Calculated properties

| crystal | space group | system | functional | result |
|---|---|---|---|---|
| ordered Sr0.5Ca0.5O | R-3m | (10-14) slab, SrCaO2 termination above SrCaO2 | r²SCAN | outward relaxation of surface O atoms relative to the slab center -0.07 Å; outward relaxation of surface Sr atoms relative to the slab center 0.06 Å; outward relaxation of surface Ca atoms relative to the slab center -0.11 Å |
| omeiite (OsAs2) | Pnnm | (110) slab, As termination above As and 2 Os | r²SCAN | outward relaxation of surface As atoms relative to the slab center -0.47 Å |
| La4Zr3O12 | P-1 | (010) slab, O termination above ZrO | r²SCAN | outward relaxation of surface O atoms relative to the slab center -0.01 Å |
| strontium bismuth tantalum oxide | Aea2 | (100) slab, a half layer of O termination above SrBi2Ta2O3 | r²SCAN | outward relaxation of surface O atoms relative to the slab center -0.18 Å |
| PMW | Fm-3m | (100) slab, a half layer of Pb2O2 termination above MgWO4 | r²SCAN | outward relaxation of surface O atoms relative to the slab center 0.05 Å; outward relaxation of surface Pb atoms relative to the slab center -0.37 Å |
| titanium | Cmcm | (010) slab, Ti termination above Ti and Ti | r²SCAN | outward relaxation of surface Ti atoms relative to the slab center -0.12 Å |
| Ba3MgO | Pm-3m | (110) slab, a half layer of BaMgO termination above 2 Ba | r2SCAN+rVV10 | outward relaxation of surface O atoms relative to the slab center -0.66 Å; outward relaxation of surface Ba atoms relative to the slab center 0.44 Å; outward relaxation of surface Mg atoms relative to the slab center -0.30 Å |
| bismuth(V) fluoride | I4/m | (110) slab, F termination above F and BiF | r2SCAN+rVV10 | outward relaxation of surface F atoms relative to the slab center -0.01 Å |